Simulation summary

triclinic C₂₂H₁₂N₆NiS₄ (space group P1̄, No. 2) was studied in r2SCAN+rVV10, where its single-crystal elastic constant C45 equals 2.1 GPa, its single-crystal elastic constant C46 equals -5.3 GPa and its single-crystal elastic constant C56 equals 4.9 GPa.
Within r2SCAN+rVV10, monoclinic CsRbAgBi (space group P2₁/m, No. 11) is found to have a modulus of the bismuth nuclear quadrupole coupling e²Qq/h of 250 MHz and a max. NQR freq. (Bi) of 39.5 MHz.
monoclinic Y₃Ni₄Sn₂ (space group C2/m, No. 12) was studied in DFT-r2SCAN, where its Fermi-level DOS including spin-orbit effects equals 0.55 per eV per atom.
tetragonal LaPrO₂Te (space group I4mm, No. 107) was studied in DFT-HSE06 (remark: 4f levels left out), where its calculated direct band gap equals 3.00 eV, its calculated band gap in the presence of spin-orbit coupling equals 2.39 eV and its calculated direct gap E_g,dir with spin-orbit coupling included equals 2.74 eV.
Within r2SCAN+U, Sr2FeZrO6 (space group Fm-3m) is found to have a ρ_calc of 5.45 g/cm³.
tetragonal Cs₂MoBr₂Cl₄ (space group I4/mmm, No. 139) was studied in r2SCAN+U+rVV10, where its energy separation to the next valence band of the same spin equals 0.00 eV.
monoclinic Sr₂Cu₄Zn₅ (space group C2/m, No. 12) was studied in DFT-r2SCAN, where its reflectance (λ = 450 nm) equals 62 %, its reflectance (λ = 550 nm) equals 74 %, its reflectance (λ = 633 nm) equals 76 % and its reflectance (λ = 650 nm) equals 76 %.
Within GW (G₀W₀@r2SCAN), Mn5O8 (space group C2/m) is found to have a calculated band gap of 2.05 eV.
Within DFT-r2SCAN, tetragonal LaNi₄Zn₈ (space group I4/mmm, No. 139) is found to have an electron occupation of the 3d subshell per zinc atom of 10 and an occupied Zn 3d band center relative to the Fermi level of -7.46 eV.
tetragonal Ca₁₂Al₁₄O₃₃ (space group I4̄, No. 82) was studied in r2SCAN with spin–orbit coupling, where its magnitude of the valence-band spin splitting equals 0.00 meV and its spin-orbit-induced spin splitting in the conduction band equals 0.00 meV.
Within r2SCAN+U+rVV10, monoclinic CsMgVBr₆ (space group C2, No. 5) is found to have an opposite-spin valence band edge below the VBM of 0.45 eV and a CBM offset between the two spin channels of 1.26 eV.
triclinic C₁₆H₂₂Br₂N₂ (space group P1̄, No. 2) was studied in r2SCAN+rVV10, where its electron occupation of the 4p subshell per bromine atom equals 5.7 and its DOS-weighted average of E − E_VBM over occupied Br 4p states equals -0.23 eV.
Within DFT-r2SCAN, Ba2Mg3Ga (space group R-3m) is found to have a modulus of the magnesium nuclear quadrupole coupling e²Qq/h of 1.71 MHz, a max. NQR freq. (Mg) of 0.503 MHz, an electric field gradient (EFG) V_zz at gallium nuclei of 4.74 ×10²¹ V/m², a Ga-site field-gradient asymmetry parameter of 0.00, a modulus of the gallium nuclear quadrupole coupling e²Qq/h of 19.6 MHz and a max. NQR freq. (Ga) of 9.80 MHz.
Within DFT-HSE06, trigonal Rb₃Li₂ZnF₉ (space group P3̄m1, No. 164) is found to have a max. abs. magnetic moment per Zn atom (within atomic spheres) of 0.37 μB and a max. abs. magnetic moment per F atom (within atomic spheres) of 0.24 μB.
trigonal Ca₂MgZn₆ (space group P3̄m1, No. 164) was studied in DFT-r2SCAN, where its formation energy equals -0.20 eV per atom.
Within r2SCAN+U, RbBaPuO4 (space group I4mm) is found to have a modulus of the barium nuclear quadrupole coupling e²Qq/h of 45.5 MHz and a max. NQR freq. (Ba) of 22.7 MHz.